First-principles data

Calculations on CaAuAg3 (I4mm) with r2SCAN+D3(BJ)-ATM yield a DOS within ~0.2 eV of EF of 0.374 states/eV per atom.
Calculations on ZrTa2C (P63/mmc) with HSE12s+SOC yield a DOS within ~0.2 eV of EF of 0.747 states/eV per atom.
Calculations on Mg2 Ti3 (R-3m, #166) ((0001) in-plane biaxial strain of -1.6%) with r2SCAN-L yield a DOS within ~0.2 eV of EF of 1.087 states/eV per atom, a spin polarization near the Fermi level of 0.25 % and a maximum site-projected spin moment of 0.801 μ_B.
Calculations on Au2 Cu1 Ni1 Sn2 (Immm, #71) (uniaxially strained by +2.25% along [001]) with r2SCAN yield a DOS within ~0.2 eV of EF of 0.403 states/eV per atom, a total energy per atom referenced to zero strain of 3.279 meV per atom and a uniaxial normal stress (compression negative) of 2.712 GPa.
With r2SCAN, we obtain for Pt7Zn (Fm-3m) (remark: doubtful) a DOS within ~0.2 eV of EF of 1.001 states/eV per atom.
With LDA, we obtain for Rh5 Zn1 (P4/mmm, #123) (+2.4% (001) biaxial strain, out-of-plane dimension fixed) a DOS within ~0.2 eV of EF of 1.307 states/eV per atom, a total energy per atom referenced to zero strain of 27.23 meV per atom and a half-trace of the in-plane stress tensor (compression negative) of 12.76 GPa.
Calculations on Co3 Si1 (P6_3/mmc, #194) ((10-10) in-plane biaxial strain of +2%) with HISS yield a DOS within ~0.2 eV of EF of 0.448 states/eV per atom, a total energy per atom referenced to zero strain of 13.80 meV per atom and a half-trace of the in-plane stress tensor (compression negative) of 10.89 GPa.
Calculations on Ca1 Rh2 Y1 (P4/mmm, #123) with r2SCAN (remark: doubtful) yield a DOS within ~0.2 eV of EF of 0.405 states/eV per atom and an average band velocity magnitude at EF of 6.401 10⁵ m/s.